Computed values

| Crystal | Case | Method | Remark | ⁷¹Ga quadrupole coupling constant (C_Q) [MHz] | η (EFG) |
|---|---|---|---|---|---|
| amorphous InGaZnO4 of low density (4.75 g/cm³) | Ga atom (bonded to 4 O; 3.59 Å from the defect) at an O vacancy holding two H (charge 0; as two H on metals; the missing O was bonded to 2 In, 1 Ga and 1 Zn; nearest metals In at 2.0 Å, Ga at 2.3 Å, In at 2.5 Å, Zn at 2.5 Å and Zn at 3.4 Å) | DFT (r2SCAN) | such values missed their lab check; a learned potential made the glass | 22.9 | 0.44 |